compound; space group; system; theory; result; measured
CaO₄W; #88; -; vdW-DF-cx; "longitudinal acoustic velocity (vL) 4.51 km s⁻¹; shear wave velocity 2.34 km s⁻¹; Debye temp. 329 K"; longitudinal speed of sound = 4.616 km/s (tetragonal, 293 K, Hill average of measured adiabatic single-crystal elastic constants), transverse speed of sound = 2.465 km/s (tetragonal, 295 K, Hill average of single-crystal elastic constants), Debye temperature = 348.1 K (tetragonal, 295 K, from elastic constants, Hill average of single-crystal elastic constants)
wurtzite CdS; P63mc; -; revPBE; B0 48 GPa; bulk modulus = 59 GPa (hexagonal, polycrystal, 293 K)
cubic BP; -; on the r2SCAN structure; GLLB-SC; calculated VBM–CBM gap 1.84 eV; band gap = 2.0 eV (zinc blende)
Ag₂I₃O₁₁V; #61; -; HSE06+D3; "a-axis lattice constant 7.022 angstrom; b-axis lattice constant 34.744 angstrom; lattice constant c 7.783 angstrom"; -